Calculated properties

compound, symmetry, case, method, remark, result
amorphous HfO2 with 6.7 OH/nm², -, "reaction O-[C4H12NSi]* + HfCp(OMe)3 → O-Hf(C5H5)(OMe)2* + [C4H12NSi]OMe (HfCp(OMe)3 = (cyclopentadienyl)trimethoxohafnium) at a full inhibitor layer of bis(dimethylamino)dimethylsilane (bound by SiMe2(NMe2)2 + H* → SiC4H12N* + C2H7N; 1.7 per nm²), 1.19 nm² cell", r2SCAN+rVV10, not checked against measurements; one patch of a glass that a learned potential made, E(adsorbed products) − E(separated reactants) -0.07 eV; reaction energy from the separated reactants to the separated products 0.13 eV
an adlayer of OH on Hf/N-terminated HfN(100), -, 1.03 nm² cell, optB88-vdW//rev-vdW-DF2, not checked against measurements; the surface itself rearranges; lies above a mixture of thinner and denser layers in rev-vdW-DF2; the program warned about an electronic state, "average formation energy per adsorbate at a coverage of 10.7 nm⁻², relative to gas-phase H2O and H2 -1.89 eV"
a parallel bilayer of WS2 with its upper layer shifted 5/12 of the cell's long diagonal from AbA AbA stacking, -, "under a vertical pressure of 2 GPa, sites lettered from the bottom, anions in capitals, AbA BcB is at 1/3", r2SCAN+rVV10, not checked against measurements, H − H(AbA BcB) 13.85 meV per unit cell; vertical distance between the nearest atomic planes of adjacent layers 2.983 Å; ΔV (top vacuum − bottom vacuum) -53.4 mV
baddeleyite (zirconium oxide), -, "oxygen divacancy, charge 0, on the O site with 4 Zr at 2.15 to 2.27 Å", DFT-r2SCAN, the vacancy's electrons may be shared out unevenly, "net Bader charge of one zirconium atom located 3.4 Å from the centre of the defect 2.40 e; avg. Bader charge (2 O sites, 3.6 Å from defect center) -1.31 e; avg. Bader charge (2 O sites, 3.8 Å from defect center) -1.38 e"
gaseous Ga(NH2)3⁺, -, "doublet, cation of: triamidogallium", ωB97X-D3(BJ), -, shortest Ga–N bond length (central atom to ligand) 1.773 Å; center-to-ligand d_max(Ga–N) 2.018 Å; minimum N-Ga-N angle 107 degrees; largest N–Ga–N bond angle 145 degrees
reaction cyclo[C(CCH)CCHCHCH]* → cyclo[C(C)CCHCHCH]* + CH* on Al/Ni-terminated NiAl(110), -, -, r2SCAN+rVV10//rev-vdW-DF2, the same calculation in rev-vdW-DF2 missed its lab check, activation energy from the adsorbed reactant 1.59 eV
"BCl3/TiN(100), clean surface", -, "coverage 0.86 per nm², intact", rev-vdW-DF2, the same calculation in r2SCAN+rVV10 missed its lab check, "adsorption energy, negative when adsorption is favourable -2.14 eV"
the gas-phase dissociative electron attachment e⁻ + Mo(NtBu)2(OH)2 → Mo(NtBu)2(OH) + OH⁻, -, -, B2GP-PLYP-D3(BJ)//ωB97X-D3(BJ), not checked against measurements, reaction threshold energy from thermochemistry at 0 K 2.84 eV
H* + SiCH3* → Si* + CH4* on Mo(110), -, -, RPBE//rev-vdW-DF2, not checked against measurements, "reaction energy relative to isolated adsorbed species, without coadsorbate interactions 0.67 eV"
tantalum disilicide (TaSi2), P6222, "Mg dopant on a Ta site, rich limits set by the pure elements or spontaneous vacancies, ignoring other compounds", RPBE on r2SCAN geometries, not checked against measurements, "Mg impurity formation energy in the Ta-rich limit, referenced to bulk Mg 2.53 eV; Mg impurity formation energy in the Si-rich limit, referenced to bulk Mg 1.20 eV"
pentamolybdenum trisilicide (Mo5Si3), I4/mcm, "off-center Cl on Mo's site, the 4b Mo site", LAK + defect scattering theory, not checked against measurements, direction-averaged residual resistivity per atomic percent in the dilute limit 66.2 μΩ cm per at.%
clean Ru(0001), -, "ordered monolayer of the amine C12H27N (R-NH2 → RNH2*, R = dodecyl), 5.29 molecules per nm², 1 per cell", optB88-vdW on rev-vdW-DF2 geometries, not checked against measurements, reaction energy per molecule relative to the uncoated surface and gas-phase molecules (negative = favorable) -2.29 eV